orthorhombic Cd6SSe2Te3 (Pmm2) was studied in Stillinger-Weber (force field), where its lowest zone-centre optic mode frequency (negative when imaginary) equals 45.48 cm-1.
rhombohedral InPd3Sc4 (R-3m) was studied in PET-OMat-S (machine-learned potential), where its Hill shear modulus equals 26.44 GPa, its Young's modulus (Voigt–Reuss–Hill average) equals 72.65 GPa, its elastic stiffness coefficient c11 equals 137.4 GPa, its elastic stiffness coefficient c12 equals 81.95 GPa, its elastic stiffness coefficient c13 equals 68.52 GPa and its elastic stiffness coefficient c33 equals 151.6 GPa.
triclinic Hg2CdMgSe4 (P-1) ((010) biaxial strain, ε = -2.4%) was studied in r²SCAN, where its m_h* (harmonic average over directions) equals 0.628 mₑ, its strain energy equals 4.482 meV per atom and its average in-plane stress (tensile positive) equals -1.089 GPa.
orthorhombic Ge3Si3C4 (Imm2) ([010]–[100] shear strain: +2.25%) was studied in OFR2, where its mean density of states in a window of roughly ±0.2 eV centred on E_F equals 0.126 states/eV per atom.
tetragonal FeRuBi2O6 (P4/mmm) (at 10 GPa) was studied in OFR2, where its mean density of states in a window of roughly ±0.2 eV centred on E_F equals 0.402 states/eV per atom, its electron spin polarization in an energy window around E_F equals -57.43 % and its highest spin magnetic moment among all atomic sites equals 3.413 μB.
Within HSE12, cubic IrRe3 (Pm-3m) ((001) biaxial strain, ε = +1%) is found to have a computed band gap of 0.00 eV.
Within MS0, orthorhombic CaSr2BaS4 (Cmmm) ((001) biaxial strain, ε = -3%) (remark: doubtful) is found to have a m_e* of 0.44 mₑ.
tetragonal CuPdV3 (I4mm) (+3% (001) biaxial strain, out-of-plane dimension fixed) was studied in vdW-DF2, where its mean density of states in a window of roughly ±0.2 eV centred on E_F equals 0.940 states/eV per atom.
rhombohedral SnLa2SrO6 (R-3) (lattice parameters set to CaLa2SnO6 values) was studied in WC, where its m_e* equals 0.54 mₑ.
orthorhombic In3Ti2Sc (Cmmm) (lattice parameters set to ScZr2In3 values) was studied in r²SCAN, where its mean density of states in a window of roughly ±0.2 eV centred on E_F equals 0.954 states/eV per atom.
Pb2Cd2SSe3 (Cm) (at 4.5 GPa) was studied in GLLB-SC, where its m_h* (harmonic average over directions) equals 0.497 mₑ.
cubic NbSi (F-43m) was studied in rSCAN (remark: doubtful: it includes the strain energy of another functional's geometry), where its formation enthalpy equals 0.87 eV/atom.
triclinic C36H30O6 (P-1) was studied in rVV10 (remark: doubtful: the cell isn't fully relaxed), where its atomic volume equals 9.2 Å³ per atom.
Within r²SCAN, rhombohedral MnPbC2O6 (R-3m) is found to have a ρ_calc of 5.184 g/cm³, an average distance from each atom to its closest neighbor of 1.532 angstrom, an a-axis lattice constant of 5.035 angstrom, a length of lattice vector c of 16.73 angstrom and an average distance from the Mn site to its 6 nearest neighbors of 2.127 angstrom.
Within GGA-PBEsol, RhCo6Pt (P-6m2) is found to have a formation enthalpy of -0.03 eV/atom.
tetragonal AuPd2Pt (P4/mmm) ((001) biaxial strain, ε = +2%) was studied in r2SCAN+SOC, where its computed band gap equals 0.00 eV.